First-principles data

When monoclinic cesium strontium chromium sulfide (CsSrCrS<sub>4</sub>) [P2<sub>1</sub>/m] is calculated with r2SCAN+rVV10, the magnetic moment is 0.14 μB per atom.

When rhombohedral Ca-Zn compound Ca<sub>4</sub>Zn<sub>3</sub> [R-3m] is calculated with r2SCAN, the bulk modulus B<sub>0</sub> is 29 GPa.

We ran r2SCAN on tetragonal Sr-Y-Ag compound SrY<sub>2</sub>Ag<sub>3</sub> [P4/mmm] and found that its volume-normalised absorption cross-section of a small spherical particle in water over 400–700 nm is 33 μm²/μm³ and its volume-normalised absorption cross-section of a small spherical particle in water over 700–1350 nm is 8.0 μm²/μm³.

When monoclinic barium indium antimonide (BaInSb) [Cm] is calculated with HSE06, the calculated minimum vertical gap between the valence and conduction bands is 0.92 eV, the calculated band gap with SOC is 0.46 eV and the calculated minimum direct band gap with spin-orbit coupling is 0.83 eV.

When La4SnTe2Se [P2/m] is calculated with r2SCAN+rVV10, the reflectance (λ = 450 nm) is 28 %, the reflectance (λ = 550 nm) is 32 %, the reflectance (λ = 633 nm) is 31 % and the reflectance (λ = 650 nm) is 32 %.

We ran r2SCAN+rVV10 on rhombohedral cesium strontium tin telluride (Cs<sub>4</sub>SrSn<sub>3</sub>Te<sub>9</sub>) [R3] and found that its ΔE<sub>hull</sub> is 0.0 meV/atom, its crystal binding energy relative to isolated atoms is 3.14 eV atom⁻¹, its calculated density is 4.90 g/cm³ and its ΔH<sub>f</sub> (incl. SOC) is -0.905 eV atom⁻¹.

We ran r2SCAN on Ba5Nb3O3F20 [P63/m] and found that its avg. Bader charge (Ba) is 1.76 e, its avg. Bader charge (Nb) is 3.00 e, its avg. Bader charge (O) is -1.06 e and its avg. Bader charge (F) is -0.73 e.

We ran r2SCAN on tetragonal magnesium iridium platinum boride (Mg<sub>2</sub>Ir<sub>5</sub>PtB<sub>2</sub>) [P4/mbm] and found that its ρ × λ (worst axis) is 27.5 ×10⁻¹⁶ Ω m².